triclinic BaTi₆O₁₃ (space group P1̄) by r2SCAN+U => bulk elastic modulus 139 GPa
tetragonal Fe₃Ni₂(100) surface (space group P4/mmm) by r2SCAN meta-GGA => surface energy σ 2.56 J/m2
rhombohedral NaTi₄Te₈ (space group R3̄m) by r2SCAN+rVV10 => ΔEf -0.86 eV per atom
orthorhombic MgBe₂Te₃ (space group Cmc2₁) by r2SCAN meta-GGA => ΔEf -0.63 eV per atom